Simulation summary

With RPBE//r2SCAN+rVV10, we obtain for the reaction SnBr2* + F* + SiBr4(g) → SnBr3* + SiFBr3(g) at a top Sn atom (originally bonded to 6 F) on SnF4(001) slab (1.65 nm² cell) (remark: not checked against measurements; a state may be metastable) a reaction energy of the ligand's uptake of -0.58 eV.
Calculations on F on O's site next to interstitial H in α-quartz SiO2 [P3221] (net spin 0 μB at charge +2 and 1 μB at charge +1, in a metastable form at charge +1) with HISS (remark: one charge is never the lowest (negative U); the pair isn't bound at some charges; one vibration describes it poorly; from an extrapolated curve; such values missed their lab check) yield a Huang Rhys factor (charge +1, from the geometry of charge +2) of 120.